First-principles data

* Zr9In6N13(0001) surface (space group P-3m1): DFT (r2SCAN) ΔE_ads of undissociated H2O at the r²SCAN level -0.12 eV
* Hf5RbN6 (space group P-3m1): DFT (r2SCAN) shear modulus 113 GPa, Young's modulus 282 GPa
* CrGaO3(11-20) surface (space group R3c): DFT (r2SCAN) ionization potential (IP) 5.6 eV
* CuAu-ordered GaAlN2 (space group P-4m2): hybrid DFT (HSE06) net magnetization 0.0 μB/atom